DFT results

the study of a defect (r2SCAN+rVV10, against HSE06's band edges) gives Sn on the Te site in B3 MgTe an E_form (mid-gap Fermi level, growth conditions favoring the defect) of 2.26 eV.
DFT-r2SCAN predicts that PbFCl-type LaSeF in P4/nmm, #129 has a formation energy from the elements of -3.35 eV per atom.
r2SCAN+rVV10 predicts that La2Ir2Sn in C2/c, #15 has a net magnetization of 0.00 μ_B/atom.
DFT-r2SCAN predicts that Dy2PdZn16 (0001) in R3m, #160 (remark: on the DyZn3 side of (0001), next to Dy and Zn) has a DFT-r2SCAN energy of side-by-side CH4 dissociation products of 0.01 eV.
DFT-r2SCAN predicts that NiNb4S8 in P63/mmc has a G-modulus of 58 GPa and a Young's modulus E of 140 GPa.
DFT-r2SCAN gives Ag13Zn2 in P-1, #2 an energy of adsorption of H2O (r²SCAN meta-GGA) of -0.47 eV, an energy of adsorption of NH3 (r²SCAN meta-GGA) of -0.68 eV and a r2SCAN adsorption energy difference (H2O minus NH3) of 0.204 eV.
DFT-r2SCAN gives ordered Ba0.25Sr0.75 in Pm-3m, #221 (remark: the magnetic order is undecided) a maximum on-site magnetic moment of 0.06 μ_B, a magnetisation μ0M of 0.04 T and a spin polarization ratio at the Fermi energy (absolute value) of 5 %.
r2SCAN+rVV10 gives HfBr2F2 (001) in P4/mmm, #123 a depth of the conduction band minimum below the vacuum level in semilocal DFT of 4.77 eV and a VBM depth below vacuum (semi-local functional) of 7.69 eV.
In the lab, InN (wurtzite, P63mc) shows a formation enthalpy of -4.6 kcal/mol (298 K). DFT-r2SCAN gives rock-salt InN a formation energy from the elements of 0.07 eV per atom.
r2SCAN+rVV10 predicts that AuSn3Se2 (01-13) in P-3m1, #164 has a workfunction of 4.21 eV.
DFT-r2SCAN predicts that Pu6ZrO12 in R-3, #148 has a volume of 14.7 A^3/atom.
r2SCAN+rVV10 gives Cu3BSe4 in I-42m, #121 a formation energy from the elements of -0.22 eV per atom.
DFT-r2SCAN gives TmRhAl in Pnma, #62 (remark: 4f levels left out) a calculated band gap of 0.00 eV.
r2SCAN (on a learned potential's structures, which DFT didn't relax again where its forces were small, with any size correction from that potential's own relaxations) gives LiNbO3-type ZnGeO3 in R3c (ion: O, by: vacancy, directions: 3) a migration barrier Em for 3D O diffusion by the vacancy mechanism of 0.78 eV.
DFT-r2SCAN predicts that SrIr4In2Ge4 in I-42m, #121 has a G-modulus of 84 GPa and a Young's modulus E of 212 GPa.
DFT-r2SCAN gives Cu2HgSiTe3Se (010) in Cm, #8 (remark: on (010), next to Cu, Hg and Te) a DFT-r2SCAN energy of side-by-side H2 dissociation products of 0.52 eV.
r2SCAN+U predicts that a neutral Si vacancy in V2SiO4 in Pnma has a change in net spin moment caused by a single vacancy of 2 μ_B.
DFT-r2SCAN gives La6MgSi2 in P-62m, #189 a G-modulus of 17 GPa and a Young's modulus E of 44 GPa.
r2SCAN+rVV10 gives Ca3GaO in Pm-3m, #221 a volume of 21.5 A^3/atom.
DFT-r2SCAN predicts that the (11-1) surface of Cu2NiO4 in C2/c has a workfunction of 5.74 eV.
DFT-HSE06 predicts that CuBeGaSe3 in Cc, #9 has a calculated band gap of 2.11 eV.
r2SCAN+U gives MgRu2O6 in P42/mnm a net magnetization of 0.00 μ_B/atom.
DFT-r2SCAN predicts that CaLaIn (10-13) in P6_3/mmc, #194 has a workfunction of 3.00 eV.
In the lab, KNa2Sb (Fm-3m) shows a band gap of 1.0 eV (cubic, AlCu2Mn type, p-type) and a band gap of 1.0 eV. DFT-HSE06 gives KNa2Sb in Fm-3m a calculated smallest valence-to-conduction band separation at the same k-point of 1.50 eV and a calculated band-gap energy (incl. SOC) of 1.31 eV.